Task: estimate the DFT-HSE06 result for monoclinic Hf3Mo4N7 [No. 12].
Answer: formation energy per atom -0.86 eV per atom

Q: What does DFT-r2SCAN give for monoclinic Sr2Ni4Mg3Zn3 [No. 10]?
A: The formation energy per atom is -0.12 eV per atom.

Q: What does MACE-MPA-0 (machine-learned potential) give for monoclinic Rh3PtCu4 [No. 10]?
A: The formation energy per atom is 0.00 eV per atom.

Task: estimate the PET-OMat-S (machine-learned potential) result for CuSn5Sb4 [I4/mmm].
Answer: formation energy per atom 0.08 eV per atom

Task: estimate the DFT (LDA) result for alpha-BaZrP2O8 [No. 12] (remark: doubtful: it includes the strain energy of another functional's geometry).
Answer: formation energy per atom -3.16 eV per atom

Q: What does DFT-r2SCAN give for cubic Ru3GaC [No. 221]?
A: The formation energy per atom is 0.05 eV per atom.

Q: What does MACE-MPA-0 (machine-learned potential) give for Ti3In [P4/mmm] (remark: doubtful: it relaxed to a cell whose proportions differ from the given one's by over 8%)?
A: The formation energy per atom is -0.10 eV per atom.

Task: estimate the DFT-PBEsol result for Hf4Pt4TlInSb2 [I-4].
Answer: formation energy per atom -0.86 eV per atom

Task: estimate the DFT-HSE06 result for triclinic TiVMn2S8 [No. 2] (P-1-ordered, unlike-pair fraction 33%) (remark: doubtful: it includes the strain energy of another functional's geometry).
Answer: formation energy per atom -0.89 eV per atom

Task: estimate the RPA@PBEsol result for tetragonal Fe2InSi [No. 123] (moments aligned ferromagnetically) (remark: doubtful: it includes the strain energy of another functional's geometry).
Answer: formation energy per atom 0.03 eV per atom

Q: What does rMS-RPBEl give for orthorhombic Ta3W2Mo3 [No. 44] (remark: doubtful: it includes the strain energy of another functional's geometry)?
A: The formation energy per atom is -0.09 eV per atom.

Q: What does r2SCAN+D3(BJ) give for rhombohedral CuTeBiSe [No. 160] (remark: doubtful: it includes the strain energy of another functional's geometry)?
A: The formation energy per atom is -0.04 eV per atom.

Q: What does MS-PBEl give for triclinic Li2Ba7Pb2P12O40 [No. 2] (remark: doubtful: it includes the strain energy of another functional's geometry)?
A: The formation energy per atom is -2.52 eV per atom.

Q: What does DFT-PBEsol give for tetragonal SrCuTeF [No. 129]?
A: The formation energy per atom is -1.91 eV per atom.

Q: What does DFT (LDA) give for CaAg2Sn2 [I4/mmm] (remark: doubtful: it includes the strain energy of another functional's geometry)?
A: The formation energy per atom is -0.33 eV per atom.

Task: estimate the DFT-r2SCAN result for cubic BaSrCrSnO6 [No. 216].
Answer: formation energy per atom -2.52 eV per atom

Task: estimate the DFT-PBEsol result for tetragonal Ta4ZrC4 [No. 87].
Answer: formation energy per atom -0.74 eV per atom

Task: estimate the MACE-MPA-0 (machine-learned potential) result for H4SnNCl3 [R3].
Answer: formation energy per atom -0.89 eV per atom

Task: estimate the rev-vdW-DF2 result for rhombohedral InBi2Te4 [No. 160] (R3m-ordered, unlike-pair fraction 10%).
Answer: formation energy per atom -0.22 eV per atom

Q: What does r2SCAN+D3(BJ) give for triclinic C12H4F4I2O2 [No. 2]?
A: The formation energy per atom is -0.41 eV per atom.

Task: estimate the MS0 result for orthorhombic HfPSe [No. 71] (remark: doubtful: it includes the strain energy of another functional's geometry).
Answer: formation energy per atom -1.13 eV per atom

Task: estimate the DFT-PBEsol result for Cd6MnTe7 [R3m].
Answer: formation energy per atom -0.30 eV per atom

Task: estimate the DFT (LDA) result for GaBN2 [R3m] (remark: doubtful: it includes the strain energy of another functional's geometry).
Answer: formation energy per atom -0.78 eV per atom

Q: What does rSCAN give for monoclinic MgAg2SiSSe3 [No. 8] (remark: doubtful: it includes the strain energy of another functional's geometry)?
A: The formation energy per atom is -0.64 eV per atom.

Q: What does vdW-DF-C09 give for rhombohedral Al4C3 [R-3m] (remark: doubtful: it includes the strain energy of another functional's geometry)?
A: The formation energy per atom is -0.12 eV per atom.
Experimentally, it has a formation enthalpy of -51.55 kcal/mol (298 K).

Q: What does SCAN+rVV10 give for BaMgPH [P4/nmm]?
A: The formation energy per atom is -0.98 eV per atom.

Q: What does r2SCAN+D3(BJ) give for triclinic silver(II) triflate [No. 2]?
A: The formation energy per atom is -1.37 eV per atom.

Task: estimate the WC result for BaCaSi4 [P6/mmm] (remark: doubtful: it includes the strain energy of another functional's geometry).
Answer: formation energy per atom -0.37 eV per atom

Q: What does DFT-PBEsol give for tetragonal Ni8Si [No. 139]?
A: The formation energy per atom is -0.22 eV per atom.

Task: estimate the DFT-PBEsol result for Co5Fe [Cmmm].
Answer: formation energy per atom 0.02 eV per atom

Q: What does DFT-HSE06 give for La2ScSn2 [Immm]?
A: The formation energy per atom is -0.82 eV per atom.

Task: estimate the vdW-DF2 result for trigonal SnGeSb [No. 164].
Answer: formation energy per atom 0.09 eV per atom